Simulation summary

interfacial Cu in the Mo(110)/Ta-TaN(0001) coincidence interface (Ta-terminated TaN, WC structure type), most stable site, one solute atom per 1.05 nm², matched at 15:14 surface cells, rotated by 0.4°, TaN strained by 1.4% and -0.7% by DFT (r2SCAN) (remark: an idealized interface, with no sites tried inside the TaN) => nearest Mo neighbour distance from the Cu solute 2.66 Å, nearest Ta neighbour distance from the Cu solute 2.71 Å, Cu solute charge from Bader analysis -0.51 e, μ_Hirshfeld(Cu solute) 0.00 μ_B, Voronoi cell volume of the Cu solute 16.1 Å3
Cu at the Σ17 (530)[001] symmetric tilt boundary in bcc Mo, most stable site, one solute atom per 0.87 nm² by DFT (r2SCAN) => nearest Mo neighbour distance from the Cu solute 2.46 Å, Cu solute charge from Bader analysis -0.54 e, Voronoi cell volume of the Cu solute 15.6 Å3